DFT results

DFT (r2SCAN) run on potassium tin selenide K₃SnSe₃ (#14) finished: ΔEf = -1.19 eV atom⁻¹
hybrid DFT (HSE06) run on CBTS (#152) finished: ΔEf = -0.96 eV atom⁻¹
r²SCANh run on Mo₈Ga₁₅AsO₄₈ (#42) finished: ΔEf = -1.98 eV atom⁻¹
DFT (r2SCAN) run on K3Tb(PO4)2 (P21/m) finished: ΔEf = -2.83 eV atom⁻¹
DFT (r2SCAN) run on intermetallic YFeAl₄ (#11) finished: ΔEf = -0.34 eV atom⁻¹
hybrid DFT (HSE06) run on GeSi₂H (#164) finished: ΔEf = 0.03 eV atom⁻¹
DFT (r2SCAN) run on intermetallic V₂W₄Mo₃ (#164) finished: ΔEf = -0.08 eV atom⁻¹
DFT-PBEsol run on intermetallic V₂MoRu (#225) finished: ΔEf = -0.26 eV atom⁻¹
hybrid DFT (HSE06) run on cesium chromium tungsten oxide Cs₂₄Cr₇WO₂₈ (#1) finished: ΔEf = -1.70 eV atom⁻¹
DFT (r2SCAN) run on Mn3FeAl4 (P4/mmm) finished: ΔEf = -0.29 eV atom⁻¹
hybrid DFT (HSE06) run on stannite ZnCu₂GeTe₄ finished: ΔEf = -0.30 eV atom⁻¹
r²SCAN+rVV10 run on ZnAg₂SiO₄ (#7) finished: ΔEf = -1.63 eV atom⁻¹
r²SCAN+rVV10 run on HgGeTe (#44) finished: ΔEf = -0.02 eV atom⁻¹
r²SCAN+rVV10 run on intermetallic Ca₄Au₃Bi (#25) finished: ΔEf = -0.82 eV atom⁻¹
DFT (r2SCAN) run on Ti₇Nb₈C₁₆Bi (#2) finished: ΔEf = -0.56 eV atom⁻¹
DFT-PBEsol run on gallium hafnium nitride GaHf₂₃N₁₂ (#25) finished: ΔEf = -1.26 eV atom⁻¹
DFT (r2SCAN) run on barium strontium zirconium oxide BaSr₃Zr₄O₁₂ (#123) finished: ΔEf = -3.56 eV atom⁻¹
r²SCAN+rVV10 run on zirconium nitride Zr₇N₈ (#2) finished: ΔEf = -1.96 eV atom⁻¹
DFT (r2SCAN) run on HZO (#14) finished: ΔEf = -3.72 eV atom⁻¹
DFT (r2SCAN) run on perovskite europium titanate (#221) finished: ΔEf = -3.45 eV atom⁻¹
hybrid DFT (HSE06) run on Hf₁₅Ba₁₆SiO₄₈ (#225), non-spin-polarized finished: ΔEf = -3.40 eV atom⁻¹
r²SCAN+rVV10 run on Al₃AgAs₂Te₂ (#35) finished: ΔEf = -0.40 eV atom⁻¹
PBE0 run on zirconium titanium vanadium oxide Zr₇TiV₁₆O₅₆ (#148) finished: ΔEf = -2.81 eV atom⁻¹
DFT (r2SCAN) run on Ti₃HfCN₃ (#160) finished: ΔEf = -1.69 eV atom⁻¹